Computed values

compound & symmetry & case & method & remark & result \\
\hline
α-quartz SiO2(0001) with 9.7 geminal silanols per nm² & - & etch step (*O)SiF3 + HF(g) + HF(g) → *OH + HF(g) + SiF4(g) (HF breaking the last Si-O back bond, with a second HF as the proton's relay; once the site has reacted with 1 HF), 1.44 nm² cell & RPBE//r2SCAN+rVV10 & not checked against measurements & total co-adsorption energy of the two molecules in the initial state, negative for binding -0.34 eV \\
Ni2Al3 & P-3m1 & Nb on the Al site (Nb_Al), the lowest of the inequivalent sites & RPBE on r2SCAN geometries & not checked against measurements & defect formation energy of dissolved Nb, chemical potentials fixed by bulk Nb and bulk Al 1.57 eV \\
surface reaction HCO_ads → CH_ads + O_ads on single-crystal Ir(100) & - & - & harmonic transition-state theory on RPBE//rev-vdW-DF2 & - & log10 k_fwd (s⁻¹) at 200 °C 6.5; log10 k_fwd (s⁻¹) at 300 °C 7.7; log10 k_fwd (s⁻¹) at 400 °C 8.5; log10 of the reverse rate constant in s⁻¹ at 300 °C, per site at unit coverages 4.4 \\
Ga:Hf0.5Zr0.5O2 in the antipolar Pbca phase, 12.5 cation% Ga, with compensating V_O on 3.12% of O sites & - & clamped to the polar phase's (001) plane at +2% biaxial strain, in its own lowest orientation, one quasi-random Hf14Zr14Ga4O62 cell & HSE06 on r2SCAN+rVV10 geometries & not checked against measurements; the polar phase is strongly distorted & ΔE relative to the polar Pca2_1 film 51.5 meV per formula unit \\
(Mg, Ta)-codoped w-GaN with Mg on 16.7% and Ta on 8.33% of cation sites & - & stress-free, one quasi-random Ga36Mg8Ta4N48 cell, uniform polarization reversal through the layered hexagonal structure & LDA & not checked against measurements & polarization reversal barrier 306.8 meV per formula unit; energy offset of the reversed-polarization state from the starting state, without dopant migration 4.4 meV per formula unit; half the switched polarization along c 131.1 μC/cm² \\
otherwise H-passivated (110) surface of Si & - & band of the Ge-H stretch of GeH3 bonded to Ge (one mode per cell) at the reacting site after the step Ge2H6(g) → GeH3* + GeH3* (at two bonded surface atoms (bare Si and bare Ge)), 1.3 nm² cell & r2SCAN+rVV10 & not checked against measurements; the product may have lower forms & IIR per cell (E ⊥ surface) 0.5 km/mol \\
gaseous Yb(C12H26N5)(C5H5)2 (C12H26N5 has SMILES CC(C)N=C(N=C(N(C)C)N(C)C)[N-]C(C)C) & - & from the crystal with space group P-1, 2 formula units per primitive cell & rev-vdW-DF2 & - & electric dipole moment 6.31 D; mean r(Yb–N) 2.265 Å; mean r(Yb–C) 2.614 Å \\
C adatom over second-layer C, dangling bond backed by three Si, near the SiO2 interface on polar 4H-SiC & - & 0.5 Å into the amorphous SiO2 from interface 1, the Si face, (0001), of 4H-SiC against SiO2, total charge 0, reaction: C• + HF → C-F + H & r²SCAN & one path at one site in one model; a route with other bond changes is lower; the released atom ends up bonded, not free; an end point may not be fully relaxed; the climb out of an intermediate well exceeds this barrier; more than one step, with one saddle converged; not checked against measurements & reverse barrier 1.93 eV \\
unmodified RuO2 (110) surface & - & ordered monolayer of the amine C6H7N (R-NH2 → RNH2*, R = phenyl), 3.4 molecules per nm², 2 per cell & rev-vdW-DF2 & this kind of calculation missed its lab check; r2SCAN+rVV10's magnetism here may be an artefact; such changes were mostly too negative; without spin, though the layer may be magnetic & work function change upon coating -1.77 eV \\
amorphous Ga-Zn oxide (Ga:Zn = 1:1) & - & O atom (neighbours Ga at 1.88 Å (which has 4 O), Ga at 1.89 Å (4 O), Zn at 1.99 Å (4 O); 2.38 Å from the defect) at an O vacancy holding one H (charge +1; as H on metal; the missing O was bonded to 2 Ga and 2 Zn; nearest metals Ga at 1.8 Å, Ga at 2.1 Å, Zn at 2.4 Å, Zn at 2.4 Å and Zn at 3.5 Å) & r²SCAN & not checked against measurements; a learned potential made the glass; without the cell's charged background, about 0.2 eV higher per unit of positive charge; with the core hole its sign may differ & O 1s BE shift (initial state only) vs. mean O BE of the defect-free film 0.42 eV; O 1s BE shift (initial state only, same atom, defective minus pristine) 0.62 eV \\
surface-hydroxylated bixbyite-structured Y2O3(111) bearing 3.1 bridge-bonded OH per nm² & - & O atom (in C2H5O; bonded to C, and to Y of the surface; accepting 2 H bonds from O) of reacted EtOH (split into C2H5O (on Y) and H (on O)), coverage 0.52 per nm² & r2SCAN ΔSCF on r2SCAN+rVV10 geometries & not checked against measurements; other products may be lower & O 1s core-level shift relative to O bonded to H and C in gaseous EtOH -4.66 eV; initial-state part of the O 1s shift (relative to O bonded to H and C in gaseous EtOH) -2.25 eV; final-state (screening) part of the O 1s shift (relative to O bonded to H and C in gaseous EtOH) -2.41 eV \\
reaction Rh(MeCp)(chd)* → Rh(MeCp)* + chd* on Rh(211) precovered with 7.9 O per nm² & - & 1.78 nm² cell, chd: 1,3-cyclohexadiene & harmonic transition-state theory on rev-vdW-DF2 & this method missed its lab check on clean surfaces' barriers; the layer rearranges into a higher form than its reference, and a lower one may exist; an adsorbate's ring lies on the surface, and has nearly left its metal; the barrier may be too high, as the path starts above the reactants' lowest state; the surface itself rearranges; may be too fast, as any rise to the separated fragments isn't counted & log10 k_fwd (s⁻¹) at 200 °C 2.1; log10 k_fwd (s⁻¹) at 300 °C 3.9; log10 k_fwd (s⁻¹) at 400 °C 5.2 \\
amorphous 3:2:1 indium-gallium-zinc oxide & - & O atom (bonded to 3 In and 1 Zn at 1.97 to 2.17 Å), defect-free, quenched sample 8 & r²SCAN & such values missed their lab check; a learned potential made the glass; the sign means little, as η is near 1 & ¹⁷O QCC (C_Q) 2.83 MHz; electric field gradient asymmetry parameter 0.95 \\
reaction Ti(CH3)(NH2)Cp2* → Ti(NH2)Cp2* + CH3* on N/Ti-terminated TiN(100) & - & - & harmonic transition-state theory on RPBE//rev-vdW-DF2 & only an estimate, as no saddle converged & log10 k_fwd (s⁻¹) at 200 °C 8.3; log10 k_fwd (s⁻¹) at 300 °C 9.1; log10 k_fwd (s⁻¹) at 400 °C 9.7; log10 of the reverse rate constant in s⁻¹ at 300 °C, per site at unit coverages 10.3 \\
fluorinated hexagonal (wurtzite) ZnO(10-10) with a surface F density of 11.9 nm⁻² & - & surface O atom (bonded to 2 Zn, and to B of the adsorbate; 1.5 Å below the adsorbate-free surface's top heavy atom) beside reacted BCl3 (split into BCl2 (on O) and Cl (on Zn)), coverage 0.75 per nm² & r2SCAN on r2SCAN+rVV10 geometries & the surface is metastable, as it has a lower form; other products may be lower & initial-state Bader charge of O (no core hole) -1.45 e; Bader charge of O with the core hole (hole charge included) -0.88 e \\
a single Ag adatom on graphene under 3% of biaxial tension & - & - & PBEsol & the same calculation in r2SCAN+rVV10 missed its lab check on metal adatoms & Ead, free-atom reference (negative for exothermic adsorption) -0.162 eV \\
o-HfO2 & Pca21 & Ti–vacancy complex (Ti_Hf–v_O), charge -1, spin 1/2, on the O site with 4 Hf at a mean 2.18 Å, about C1 symmetry, nucleus: Hf with 6 O at 2.05 to 2.22 Å, 3.35 Å from the atom with the most spin, mean of 2 alike & HSE06 & hardly checked against measurements for such a metal; the electron may be partly the host's own; the isotropic part lacks core polarization & isotropic hyperfine coupling constant of ¹⁷⁷Hf -21.5 MHz; ¹⁷⁷Hf anisotropic hyperfine parameter b (A∥ = a + 2b) -0.92 MHz \\
bare tetragonal SrTiO3(001), SrO-ended & - & ordered monolayer of the carboxylic acid C5H10O2 (R-COOH → RCOO* + H*, R = butyl, H* on a surface anion) & optB88-vdW on rev-vdW-DF2 geometries & not checked against measurements; a small difference, which magnifies errors & differential reaction energy per molecule from 3.30 to 4.95 molecules/nm² (negative = favorable) -1.9 eV \\
Pca2₁ ZrO2:N (3.12% anion-site substitution, 1.56% of O sites vacant for charge compensation) & - & (001) film at -2% biaxial strain, Zr32O61N2 cell, uniform polarization reversal with the polar and spacer layers swapping roles & HSE06 on r2SCAN+rVV10 geometries & not checked against measurements & polarization reversal barrier 54.0 meV per formula unit \\
amorphous InGaZnO4 & - & O atom (bonded to 1 In, 1 Ga and 1 Zn; 3.98 Å from the defect) at an O vacancy with one H 4.0 Å away (charge -1; as H on metal; the missing O was bonded to 1 In, 1 Ga and 1 Zn; the metals nearest to the vacant site are Ga at 1.4 Å, In at 1.7 Å, Zn at 2.2 Å, Zn at 3.3 Å and In at 3.5 Å) & LAK on r2SCAN geometries & such values missed their lab check; a learned potential made the glass; metals trap two of the electrons, and in HSE06 such forms are almost never as stable as charge +1 & ¹⁷O QCC (C_Q) 5.36 MHz \\
amorphous 1:4:1 indium-gallium-zinc oxide & - & In atom (neighbours O at 2.04, 2.09, 2.18, 2.19 and 2.33 Å; nearest metal Zn at 3.15 Å; 2.38 Å from the defect) at an O vacancy (charge +2; the missing O was bonded to 1 In, 1 Ga and 1 Zn; nearest metals Zn at 2.2 Å, In at 2.4 Å, Ga at 2.7 Å, Ga at 3.2 Å and Ga at 3.8 Å) & LAK ΔSCF on r2SCAN geometries & not checked against measurements; a learned potential made the glass; without the cell's charged background, about 0.2 eV higher per unit of positive charge & indium 3d core-level binding energy minus its mean value in the film without defects 0.72 eV \\
perovskite SrZrO3 with 1 Ta for Zr and 1 N for O in 8 formula units & - & lowest arrangement found, stress-free, space group P1, pseudocubic axes a ≤ b ≤ c & r2SCAN+rVV10 & this method missed its lab check; the cell is polar, so this may be a frozen ferroelectric's response & a-axis soft-mode frequency 212 cm^-1; soft-mode wavenumber along b 202 cm^-1; soft TO mode frequency for E ∥ c 222 cm^-1; fraction of the a-axis ionic permittivity due to the soft mode 0.20; relative weight of the soft mode in the phonon part of the permittivity (E ∥ b) 0.15; soft-mode share of the c-axis lattice permittivity 0.11 \\
bare Cu(111) surface & - & C atom (bonded to 3 H and N; one of 2 alike) of intact adsorbed Me2NNH2, coverage 1.14 per nm² & r2SCAN ΔSCF on r2SCAN+rVV10 geometries & not checked against measurements; the hole is probably overscreened in this small cell & core-level C 1s binding-energy shift (relative to C bonded to 3 H and N in gaseous Me2NNH2, a mean over 2 such atoms, after adding the adsorbate-free surface's work function) -0.15 eV; final-state (screening) part of the C 1s shift (relative to C bonded to 3 H and N in gaseous Me2NNH2, a mean over 2 such atoms, after adding the adsorbate-free surface's work function) -2.24 eV \\
gaseous Ta((CH3)3CNH)(N(CH3)2)3(SiH3) & - & - & ωB97X-D3(BJ) & - & electric dipole moment 3.48 D \\
wurtzite AlN & P63mc & C on N's site next to Ga on Al's site, charge +1, spin 1, about C1 symmetry, nucleus: N with 4 Al at 1.86 to 1.91 Å, 3.07 Å from the atom with the most spin & r2SCAN on HSE06 geometries & in a test radical the isotropic part was over 25% off the all-electron value & isotropic part of the nitrogen-14 hyperfine tensor 3.16 MHz; dipolar hyperfine coupling T of ¹⁴N (A∥ = A_iso + 2T) 1.96 MHz \\
Pt2Si & I4/mmm & free-standing 0.45 nm diameter [100] nanowire, 4 atoms per repeat, as Pt2Si2 & RPBE on rescaled r2SCAN geometries & not checked against measurements & excess energy with respect to bulk at 0 K with diamond-cubic silicon as the reference for surplus atoms 0.964 eV per atom; 0 K surface excess energy per nominal area with a diamond-cubic silicon reservoir for off-stoichiometric atoms 1.09 J/m² \\
amorphous ternary oxide containing indium and zinc in a mole ratio of 1 to 2 & - & Zn atom (bonded to 4 O; 3.77 Å from the defect) at interstitial H (charge -1; as a hydroxyl; nearest metals Zn at 2.2 Å, Zn at 2.2 Å, Zn at 2.6 Å, In at 2.7 Å and In at 2.9 Å) & r²SCAN & such values missed their lab check; a learned potential made the glass; it may ionize in a larger cell; metals trap two of the electrons, and in HSE06 such forms are almost never as stable as charge +1 & nuclear quadrupole coupling constant C_Q of ⁶⁷Zn 12.0 MHz; electric field gradient asymmetry parameter 0.24 \\
silicon–carbon bond scission by the OH⁻ ion in water for SiC or SiCO modeled as the cluster SiF3-CH2Si(OH)3 & - & 3 further explicit waters, etchant at 1 mol/L, associative path & LC-ωPBE-D3(BJ)/SMD//B3LYP-D4 & this method missed its lab check; the change with temperature is unreliable & base-10 logarithm of the per-bond Eyring rate in s⁻¹ at 80 °C and an etchant concentration of 1 mol L⁻¹ -7.8 \\
Mo & Im-3m & randomly placed Sb atoms on Mo sites, 3.0 per 100 lattice sites & PBEsol & - & RMS atomic displacement from lattice sites 0.04 Å; largest principal strain against the perfect crystal at equal volume, in any cell, uncertain by up to 2 points 0.1 % \\
α-phase PdCl2(110) & - & top Pd atom (originally bonded to 4 Cl) carrying 2 NMe2 (the surface has 2 Cl fewer), 1.55 nm² cell & r2SCAN+rVV10 & - & Bader net atomic charge (NAC) of Pd 0.70 e; total ligand charge from Bader analysis -0.23 e; outward relaxation of the Pd atom 0.97 Å; shortest bond length between the Pd atom and the surface 2.36 Å; number of bonds still linking the Pd atom to the surface 2 \\
amorphous 5:1:6 indium-gallium-zinc oxide & - & In atom (with a share of the trapped electrons; neighbours O at 2.17, 2.17, 2.18 and 2.48 Å; nearest metal Zn at 2.59 Å; 2.36 Å from the defect) at an O vacancy holding one H (charge -1; as H on metal; the missing O was bonded to 2 In and 2 Zn; nearest metals Zn at 2.0 Å, In at 2.0 Å, Zn at 2.2 Å, In at 2.4 Å and Zn at 3.1 Å) & r2SCAN ΔSCF & not checked against measurements; a learned potential made the glass; it may ionize in a larger cell; metals trap two of the electrons, and in HSE06 such forms are almost never as stable as charge +1; without the cell's charged background, about 0.2 eV higher per unit of positive charge & indium 3d core-level binding energy minus its mean value in the film without defects -0.59 eV \\
Ge-I & - & N-vacancy complex (N_Ge–v_Ge), at the measured lattice, charge 0, spin 1/2, about Cs symmetry, nucleus: Ge with 3 Ge at 2.45 to 2.47 Å, with the most spin & r2SCAN on HSE06 geometries & probably depends on the cell's size; sensitive to the k-mesh; rough, as it's sensitive to the k-mesh; the isotropic part lacks core polarization & a_iso(⁷³Ge) -153 MHz; b(⁷³Ge) (hyperfine tensor with A∥ = a + 2b) -15.1 MHz \\